DFT results

compound  symmetry  system  method  mean distance from Si to 4 As neighbours (for the defect's Si, 64-site cell, one k-point) [Å]  net spin moment [μB]
zinc-blende GaAs  F-43m  Si on Ga's site next to a vacancy of Ga, charge -2, Cs symmetry  DFT-r2SCAN  2.398  0